Computed values

[HSE06 with spin–orbit coupling] Cd0.6875Mg0.3125Te/CdTe on CdTe(001): conduction band offset ΔE_c (positive if lower in the first layer) = -0.274 eV, valence band offset ΔE_v (positive if lower in the second layer) = -0.185 eV, calculated E_g(first layer) = 1.73 eV, calculated E_g(second layer) = 1.27 eV
[a dielectric-dependent hybrid with spin–orbit coupling] junction between β-(Al0.375Ga0.625)2O3 and β-Al0.75In0.25GaO3 on a (−201) β-(Al0.375Ga0.625)2O3 substrate: conduction band offset ΔE_c (positive if lower in the first layer) = -0.101 eV, calculated E_g(first layer) = 5.95 eV, calculated E_g(second layer) = 5.62 eV